Calculations on yttrium scandium indium nitride (YSc2In3N6) (space group Imm2, #44) with HSE06 (remark: doubtful: it includes the strain energy of another functional's geometry) yield an energy relative to the P4mm order with 40% unlike pairs of 0.160 meV/atom.